Calculated properties

crystal & symmetry & system & theory & remark & result \\
\hline
Ni3S & Cmcm & +4.5% biaxial strain in the (001) plane & r2SCAN & without LO-TO splitting & highest optical phonon frequency at Γ 411 cm^-1 \\
SrNiAuZn$_2$ & Cmcm & - & PBEsol & - & frequency of the lowest Γ-point optical mode (negative values denote imaginary frequencies) 50.84 cm^-1 \\
SrCaO$_2$ & I4$_1$/amd & - & rigid-ion Morse (force field) & - & compression modulus 93 GPa \\
KIrS$_2$ & P-3m1 & - & SevenNet-l3i5 (machine-learned potential) & - & frequency of the lowest Γ-point optical mode (negative values denote imaginary frequencies) 82.27 cm^-1 \\
BaRu$_2$Sn & R-3m & - & PBEsol & - & compression modulus 81 GPa \\
In$_2$Se$_5$S & P1 & - & LDA & - & computed min. direct gap 0.451 eV \\
HfZrSe$_2$Te$_2$ & Pm & - & r2SCAN+D3(BJ) & - & frequency of the lowest Γ-point optical mode (negative values denote imaginary frequencies) 67.74 cm^-1 \\
Ti$_4$AlAsN$_2$ & P-6m2 & - & PET-MAD-S 1.6 (machine-learned potential) & without LO-TO splitting & highest optical phonon frequency at Γ 567 cm^-1 \\
V2Al & Cmcm & at 9 GPa & HSE06 & - & mean atomic volume 13.0 Å^3/atom \\
Sn$_2$Ge$_5$C & Cmm2 & (100) biaxial strain, ε = -0.8% & r2SCAN & - & frequency of the lowest Γ-point optical mode (negative values denote imaginary frequencies) 68.43 cm^-1 \\
La$_2$ZnO$_4$ & I4/mmm & - & PBEsol & - & mean atomic volume 14.3 Å^3/atom \\
SrMgZn$_3$ & I-4m2 & - & rSCAN & doubtful: it includes the strain energy of another functional's geometry & formation enthalpy -0.19 eV per atom \\
Cu$_3$NbSe$_3$Te & R3m & - & HISS & - & computed min. direct gap 2.761 eV \\
ZnTeO$_4$ & P2/c & in the ZnWO$_4$ lattice & PET-OMAD-S (machine-learned potential) & - & frequency of the lowest Γ-point optical mode (negative values denote imaginary frequencies) 132.2 cm^-1 \\
Ba$_5$SrS$_2$Se$_4$ & C2/m & - & MACE-MPA-0+D3(BJ) (machine-learned potential) & - & mean atomic volume 34.0 Å^3/atom \\
YZrB$_4$ & P6/mmm & - & LDA (VWN) & - & D(E) averaged from about 0.2 eV below to about 0.2 eV above E$_F$ 0.243 states/eV per atom \\
W$_2$IrNi & Pmm2 & uniaxial strain ε = -3% along [100] & r2SCAN & - & mean atomic volume 13.9 Å^3/atom \\
Ga3AlNAs3 & Pm & +1% biaxial strain in the (001) plane, other dimensions held & r2SCAN & without LO-TO splitting & highest optical phonon frequency at Γ 504 cm^-1 \\
TaNbBi$_2$O$_{10}$ & Amm2 & - & HISS & without LO-TO splitting & highest optical phonon frequency at Γ 980 cm^-1 \\
NiCu2Al & F-43m & - & HSE06 & - & computed VBM–CBM gap 0.00 eV \\
PdFeOTe & P4/nmm & uniaxial strain ε = -1% along [110] & optB88-vdW+U & - & computed VBM–CBM gap 0.00 eV \\
NaBeSb & P6$_3$/mmc & - & HSE06 & - & computed VBM–CBM gap 1.46 eV \\
Au2CS3 & P21/m & - & rVV10 & - & formation enthalpy 0.08 eV per atom \\
LiLuNiSn & F-43m & (001) biaxial strain, ε = +2% & OFR2 & - & mean atomic volume 16.7 Å^3/atom \\
Rb2NaAgTiTe4 & C222 & - & PBEsol & doubtful & average high-frequency dielectric constant 5.796; static refractive index n(0) averaged over directions 2.408 \\
ScO2 & P-1 & - & MACE-MPA-0 (machine-learned potential) & without LO-TO splitting & highest optical phonon frequency at Γ 1008 cm^-1 \\
Ta$_4$N$_3$ & I4/mmm & uniaxial [001] strain of +2.4%, laterally clamped & HSE06 & - & D(E) averaged from about 0.2 eV below to about 0.2 eV above E$_F$ 0.229 states/eV per atom; strain energy E$_s$ 12.98 meV/atom; axial stress under uniaxial loading (tensile positive) 14.04 GPa \\
Ni$_7$Zn & Fm-3m & - & PBEsol & - & net magnetic moment μ 0.39 μB/atom \\
AuBSe$_2$ & I-42d & - & PBEsol & - & CBM effective mass 0.08 m_0 \\
RhPt4Au4 & I4/mmm & - & PBEsol & - & C$_{33}$ 278.8 GPa; C$_{44}$ 70.95 GPa; Γ-point frequency of the computational cell's topmost phonon branch 181.5 cm^-1; ΔE$_{mix}$ vs. I4/mmm Pt$_5$Au$_4$ and I4/mmm Rh$_5$Au$_4$ 1.998 meV/atom; Poisson's ratio from the Hill-averaged bulk and shear moduli 0.393; polycrystalline longitudinal elastic wave velocity v$_l$ 3.923 km/s \\
Rb$_2$Ba$_2$BiSb & P-4m2 & in the K$_2$Ba$_2$BiSb lattice & PBEsol & - & frequency of the lowest Γ-point optical mode (negative values denote imaginary frequencies) 24.79 cm^-1 \\
BaSrPt & I4mm & - & HSE06 & - & D(E) averaged from about 0.2 eV below to about 0.2 eV above E$_F$ 0.451 states/eV per atom; modulus of rigidity (Hill average) 10.77 GPa; polycrystalline Young's modulus (Hill) 28.04 GPa; C$_{11}$ 62.20 GPa; C$_{12}$ 8.32 GPa; C$_{13}$ 9.83 GPa \\